Computed values

crystal	functional	remark	result
a-IGTO (Sn:In:Ga = 65:25:10)	r2SCAN+rVV10	a learned potential made the glass; this method failed its lab check; its conductivities tend to be low	κAF at 600 K 0.938 W/mK
a-Si-Ba-O (cation ratio Si:Ba = 90:10)	DFT-r2SCAN	a learned potential made the glass	low-frequency dielectric constant 5.061
a-Si30.7Mg5O60.5N3.9	a learned potential	-	mass density 2.345 g/cm³; number density 70.476 atoms/nm³; mean coordination of the cations 4.075
amorphous tantalum silicon oxide (Ta0.64Si0.36O2.32)	r2SCAN+rVV10	a learned potential made the glass	average BEC of O -2.16 e; average BEC of Si 3.80 e; average BEC of Ta 5.66 e